crystal, symmetry, case, method, remark, result
4H-SiC, P63mc, S on C's site next to S on C's site, DFT-HSE06, -, net magnetic moment of the defect with charge +3 1 Bohr magnetons; net magnetic moment of the defect with charge +2 0 Bohr magnetons; net magnetic moment of the defect with charge +1 1 Bohr magnetons; net magnetic moment of the defect with charge 0 0 Bohr magnetons
monoclinic HfO2, -, nitrogen–nitrogen defect pair (N_O–N_O), DFT-HSE06, another spin is within 0.1 eV, net magnetic moment of the defect with charge +2 2 Bohr magnetons
low quartz (SiO2), -, carbon–vacancy defect pair (C_Si–V_Si), DFT-HSE06, the host may rearrange around C_Si–v_Si(-1); C_Si–v_Si can rearrange into a lower defect, net magnetic moment of the defect with charge -1 1 Bohr magnetons
wurtzite GaN, P6_3mc, magnesium–scandium defect pair (Mg_Ga–Sc_Ga), DFT-HSE06, -, net magnetic moment of the defect with charge 0 1 Bohr magnetons; net magnetic moment of the defect with charge -1 0 Bohr magnetons
HfZrO4, Pc, "Y on Hf's site next to a vacancy of O, an ordered alloy", DFT-HSE06, -, net magnetic moment of the defect with charge +1 0 Bohr magnetons; net magnetic moment of the defect with charge 0 1 Bohr magnetons; net magnetic moment of the defect with charge -1 0 Bohr magnetons; net magnetic moment of the defect with charge -3 0 Bohr magnetons
α-Al2O3, -, carbon-for-aluminum substitution, DFT-HSE06, the host may rearrange around C_Al(-3); another spin is within 0.1 eV, net magnetic moment of the defect with charge -3 2 Bohr magnetons
alpha-quartz GeO2, P3_121, yttrium–vacancy defect pair (Y_Ge–V_O), DFT-HSE06, -, net magnetic moment of the defect with charge +1 0 Bohr magnetons
zinc blende InP, -, nitrogen–vacancy defect pair (N_P–V_In), DFT-HSE06, N_P–v_In(+3) can rearrange into a lower defect; the host may rearrange around N_P–v_In(+3); N_P–v_In can rearrange into a lower defect, net magnetic moment of the defect with charge +3 0 Bohr magnetons
diamond (C), -, aluminum–boron defect pair (Al_C–B_C), DFT-HSE06, -, net magnetic moment of the defect with charge +1 1 Bohr magnetons; net magnetic moment of the defect with charge 0 0 Bohr magnetons; net magnetic moment of the defect with charge -1 1 Bohr magnetons; net magnetic moment of the defect with charge -2 0 Bohr magnetons
wurtzite AlN, -, calcium–silicon defect pair (Ca_Al–Si_Al), DFT-HSE06, another spin is within 0.1 eV, net magnetic moment of the defect with charge +2 2 Bohr magnetons
monoclinic Ga2O3, -, chlorine–tin defect pair (Cl_O–Sn_Ga), DFT-HSE06, -, net magnetic moment of the defect with charge +2 0 Bohr magnetons
diamond cubic Si, Fd-3m, gold–boron defect pair (Au_Si–B_Si), DFT-HSE06, another spin is within 0.1 eV, net magnetic moment of the defect with charge 0 2 Bohr magnetons; net magnetic moment of the defect with charge -1 3 Bohr magnetons; net magnetic moment of the defect with charge -2 2 Bohr magnetons
monoclinic ZrO2, P21/c, Ge on Zr's site next to a vacancy of Zr, DFT-HSE06, the host may rearrange around Ge_Zr–v_Zr(0), net magnetic moment of the defect with charge 0 0 Bohr magnetons
zinc blende CdTe, F-43m, silver–arsenic defect pair (Ag_Cd–As_Te), DFT-HSE06, the host may rearrange around Ag_Cd–As_Te(0), net magnetic moment of the defect with charge 0 0 Bohr magnetons
InGaZnO4, P2/m, "vacancy–hydrogen defect pair (V_Zn–H_i), chemically ordered alloy", DFT-HSE06, -, net magnetic moment of the defect with charge -1 0 Bohr magnetons
zinc blende AlAs, F-43m, beryllium–silicon defect pair (Be_Al–Si_Al), DFT-HSE06, -, net magnetic moment of the defect with charge 0 0 Bohr magnetons
2H-MoS2, -, niobium–phosphorus defect pair (Nb_Mo–P_S), DFT-HSE06, -, net magnetic moment of the defect with charge 0 0 Bohr magnetons; net magnetic moment of the defect with charge -1 1 Bohr magnetons; net magnetic moment of the defect with charge -2 0 Bohr magnetons
beta-Si3N4, -, titanium–vacancy defect pair (Ti_Si–V_N), DFT-HSE06, another spin is within 0.1 eV, net magnetic moment of the defect with charge -3 2 Bohr magnetons
h-BN, -, boron–magnesium defect pair (B_N–Mg_B), DFT-HSE06, -, net magnetic moment of the defect with charge +2 1 Bohr magnetons; net magnetic moment of the defect with charge +1 0 Bohr magnetons; net magnetic moment of the defect with charge 0 1 Bohr magnetons; net magnetic moment of the defect with charge -1 0 Bohr magnetons
tetragonal rutile SnO2, -, zinc–zinc defect pair (Zn_Sn–Zn_Sn), DFT-HSE06, the host may rearrange around Zn_Sn–Zn_Sn(0), net magnetic moment of the defect with charge 0 0 Bohr magnetons